DFT results

- B₂Ir₅Mg₂Ti (P4/mbm), zirconium dopant on a titanium site, 1 in 4: r2SCAN+SOC (remark: doubtful) N(E) within ~0.4 eV of E_F 0.218 states/eV per atom
- Au₂InZr₃ (P4/mmm): r2SCAN N(E) within ~0.4 eV of E_F 0.860 states/eV per atom
- gamma′-AlNi₃ (Pm3̄m), rhenium dopant on a nickel site, 1 in 24: HSE06 N(E) within ~0.4 eV of E_F 0.253 states/eV per atom, spin polarization near E_F -7.39 %, net μ_spin per cell 11.14 μB, largest atomic spin magnetic moment 0.892 μB
- IrRu3Pt2Ni2Si8 (Cm): r2SCAN N(E) within ~0.4 eV of E_F 0.384 states/eV per atom, excess enthalpy over a mechanical mixture of Amm2 Ir₂PtNiSi₄ and Amm2 Ru₂PtNiSi₄ -6.052 meV/atom
- BaH₄Ti (R3̄m), neutral missing hydrogen atom (9-fold site), 42-atom cell: optB86b-vdW (remark: doubtful: the cells may differ in a second way, such as a distortion that only some of them made, so their differences needn't come from the stated change) N(E) within ~0.4 eV of E_F 0.350 states/eV per atom
- BRh₆Sc₂ (Fm3̄m), neutral missing scandium atom, 36-atom cell: PBEsol N(E) within ~0.4 eV of E_F 0.801 states/eV per atom
- Ni₇Ti (Fm3̄m), neutral missing titanium atom, 32-atom cell: PBEsol N(E) within ~0.4 eV of E_F 1.418 states/eV per atom, spin polarization near E_F -28.12 %, net μ_spin per cell 8.021 μB, largest atomic spin magnetic moment 0.392 μB
- Nb₂Pd₉Pt (P4/mmm), neutral missing niobium atom, 24-atom cell: r2SCAN (remark: doubtful) N(E) within ~0.4 eV of E_F 0.748 states/eV per atom
- CIrPdY₂ (P4/mmm), neutral missing palladium atom, 40-atom cell: r2SCAN+SOC N(E) within ~0.4 eV of E_F 0.395 states/eV per atom
- Ti2VO6 (C222), Cr substituting for V, 1 in 4: HSE06 N(E) within ~0.4 eV of E_F 0.000 states/eV per atom, net μ_spin per cell 5 μB, largest atomic spin magnetic moment 1.584 μB
- Hf₂Si (I4/mcm), gold dopant on a silicon site, 1 in 8: r2SCAN N(E) within ~0.4 eV of E_F 0.570 states/eV per atom
- Ge₃Se₄TeY₈ (R3̄m): LDA N(E) within ~0.4 eV of E_F 0.267 states/eV per atom
- Ba2CoZnN (P4/mmm), Ir substituting for Co, 1 in 6: optB88-vdW N(E) within ~0.4 eV of E_F 0.632 states/eV per atom
- In₂RhY₆ (P6̄2m): HSE12s N(E) within ~0.4 eV of E_F 1.091 states/eV per atom
- HfN₅V₂Zr₂ (R3̄m), neutral antisite hafnium on the zirconium sublattice, 40-atom cell: MS1 N(E) within ~0.4 eV of E_F 0.434 states/eV per atom, spin polarization near E_F 38.66 %, net μ_spin per cell 14 μB, largest atomic spin magnetic moment 1.920 μB
- SSe₇Sn₃Ta (Pm): rev-vdW-DF2 N(E) within ~0.4 eV of E_F 0.213 states/eV per atom
- Ba₅La₃S₈ (R3̄m): SG4 N(E) within ~0.4 eV of E_F 0.353 states/eV per atom
- CuIn₄Pd (I422): r2SCAN N(E) within ~0.4 eV of E_F 0.369 states/eV per atom
- Ge₂Hf₃ (P4/mbm), strontium dopant on a hafnium site (4-fold site), 1 in 18: r2SCAN N(E) within ~0.4 eV of E_F 0.575 states/eV per atom
- Ag₂Al₇Y₃ (R3̄m): rev-vdW-DF2 N(E) within ~0.4 eV of E_F 0.370 states/eV per atom
- Al₄CuNiW₂ (Pmmm): HSE06 N(E) within ~0.4 eV of E_F 0.351 states/eV per atom
- Cu7Zn (Fm-3m), Ga substituting for Zn, 1 in 4: r2SCAN N(E) within ~0.4 eV of E_F 0.277 states/eV per atom
- Mg2ZrRh (C2/m): r2SCAN N(E) within ~0.4 eV of E_F 0.520 states/eV per atom
- NbPd₉Ti₂ (P4/mmm), neutral missing palladium atom (site 3 of 4), 48-atom cell: r2SCAN N(E) within ~0.4 eV of E_F 1.032 states/eV per atom